[r2SCAN ΔSCF] a-Ga-Zn-O (cation ratio Ga:Zn = 5:1), nearest metal to an H on metal at an O vacancy holding two H (charge 0) (remark: not checked against measurements; a learned potential made the glass): core-level Ga 2p binding-energy shift (relative to its element's mean in the defect-free film, mean over 4 sites where that is Ga) = -0.05 eV, core-level Ga 2p binding-energy shift (relative to its element's mean in the defect-free film, lowest of 4 sites where that is Ga) = -0.27 eV, core-level Ga 2p binding-energy shift (relative to its element's mean in the defect-free film, highest of 4 sites where that is Ga) = 0.14 eV, scatter (1σ) of the core-level Ga 2p binding-energy shift (over 4 sites where that is Ga) = 0.23 eV
[r2SCAN on HSE06 geometries] α-quartz SiO₂ (No. 154), Mg_{Si}-B_{Si} associate, charge 0, spin 1/2, about C1 symmetry: net spin on all the B atoms = 0.00 electrons, net spin on all the Mg atoms = 0.00 electrons, net spin on all the O atoms = 1.00 electrons, net spin on all the Si atoms = 0.00 electrons
[HSE06 (relaxed in HSE06)] one added water molecule (whole or as two hydroxyls) in amorphous In-Zn oxide (In:Zn = 1:1), at a site beside a void where it rests at charge 0 as two hydroxyls, with O bonded to Zn at 1.96 Å, In at 2.11 Å, and O bonded to In at 2.22 Å, In at 2.23 Å, In at 2.55 Å, Fermi level at the conduction band minimum, against water vapour (remark: a learned potential made the glass; not checked against measurements, and a related check on crystals missed; without dispersion; one site in one model): formation energy (charge 0) = -0.94 eV
[ωB97M-V//ωB97X-D3(BJ)] the gas-phase dissociation SeCl(NCO)⁺ → Se(NCO)⁺ + Cl (remark: not checked against measurements): dissociation energy at 0 K = 2.53 eV